Computed values

[GGA-PBEsol] Cs2CaCd2S4 (space group C2/m), +2.4% strain along [100], no Poisson relaxation: static relative permittivity = 13
[MACE-MPA-0 (machine-learned potential)] Sc2HfNbGe2 (space group P-4m2): formation energy per atom = -0.7 eV/atom
[GGA-PBEsol] Ca2BiSb2 (space group Immm), +2.4% equibiaxial strain in (100): lowest ω_opt(Γ) (< 0 if imaginary) = 50.81 cm-1
[LDA] ordered ScSi0.5Ge0.5 (space group Pm) (remark: doubtful: it includes the strain energy of another functional's geometry): mixing enthalpy with respect to Cmcm ScSi and Cmcm ScGe = 7.410 meV atom⁻¹
[rev-vdW-DF2] Cu2SiS2Se (space group Imm2): theoretical VBM–CBM gap = 0.3 eV
[GGA-PBEsol] ordered In0.25Ga0.5Al0.25Sb (space group I-4): bulk elastic modulus = 50 GPa
[GGA-PBEsol] LaAu2Pt3 (space group Cmmm): density of states within about 0.2 eV of the Fermi energy = 0.551 states/eV per atom, VRH shear modulus G = 59.75 GPa, Young's modulus (Voigt–Reuss–Hill average) = 160.2 GPa, Drude plasma energy ħω_p averaged over directions = 4.537 eV, orientationally averaged ρλ figure of merit = 13.00 10⁻¹⁶ Ω m², ν_VRH = 0.341
[r²SCAN] B5As2P3 (space group R3m): electron effective mass = 0.31 mₑ
[GGA-PBEsol] NaNSe3 (space group R-3c): volume per atom = 26 Å^3/atom
[r²SCAN] CaB2HfO6 (space group R-3c), -2.4% biaxial strain in the (0001) plane: lowest ω_opt(Γ) (< 0 if imaginary) = 48.06 cm-1, relative permittivity εr (electronic contribution, averaged over directions) = 3.181, n_avg (long-wavelength limit, mean over directions) = 1.784, birefringence Δn (ne − no) = -0.092
[GGA-PBEsol] NiGaO3 (space group P63/mmc), +1% biaxial strain in the (11-20) plane: volume per atom = 10 Å^3/atom
[GGA-PBEsol] In2Al4N3As3 (space group P3m1): bulk elastic modulus = 95 GPa
[GGA-PBEsol] YZn3Cu2 (space group Cmmm): theoretical VBM–CBM gap = 0.0 eV
[HSE] ordered Ga0.25Al0.75As0.25Sb0.75 (space group R3m), uniaxially strained by -3% along [1-100]: theoretical direct gap Eg,dir = 0.771 eV
[HSE06+D3] Mg2Al2Se5 (space group P-3m1): lowest ω_opt(Γ) (< 0 if imaginary) = 34.88 cm-1
[PET-MAD-S 1.6 (machine-learned potential)] rock-salt MgSe (space group Fm-3m), -1.5% uniaxial strain along [111]: directionally averaged lattice thermal conductivity κL at 300 K = 10.90 W/(m·K), in-plane (⊥ c) lattice thermal conductivity at 300 K = 10.57 W/(m·K), c-axis lattice thermal conductivity at 300 K = 11.58 W/(m·K), lattice thermal conductivity (κxx + κyy + κzz)/3 at 300 K with one isotope per element = 11.24 W/(m·K)